DFT results

PBE+U gives Cu4OS (space group P-43m) (remark: without LO-TO splitting) a highest Γ-point phonon frequency of 554 cm-1.